Computed values

Crystal, Space group, Case, Method, Remark, Length of the most stretched Rh–Rh bond at 12% tensile strain [Å], Length of the most stretched Rh–Rh bond at 15% tensile strain [Å], Length of the most stretched Rh–Rh bond at 18% tensile strain [Å], Length of the most stretched Rh–Rh bond at 21% tensile strain [Å], Length of the most stretched Rh–Rh bond at 24% tensile strain [Å], Length of the most stretched Rh–Rh bond at 27% tensile strain [Å]
Rh, "Fm-3m, cubic", "in uniaxial strain normal to (110), lateral lattice held", r2SCAN meta-GGA, "run without spin, though a magnetic state lies lower at the highest stress; past the first instability in r2SCAN", 3.010, 3.090, 3.171, 3.251, 3.332, 3.413